Formula; Symmetry; Functional; Ea(H2O(g) dissociative adsorption, RPBE) [eV]; H2O dissociation TS energy (RPBE) [eV]; Dissociative chemisorption energy of H2O with fragments on neighbouring sites at the RPBE level [eV]
PtAu(0001) slab; R-3m; RPBE; 1.02; 1.02; 0.89